When aqueous [Sn(C6H5N3)(H2O)3]²⁺ (distorted seesaw, singlet, ligand bound by 1 ring N, protonated at ring N; ligand, in any protonation state: benzotriazole) is calculated with B3LYP-D4/C-PCM with no outer waters, the length of the bond between Sn and the ring N of the ligand is 2.320 angstrom, the r_min(Sn–O_water) is 2.315 angstrom and the greatest tin–oxygen bond length to an aqua ligand is 2.485 angstrom.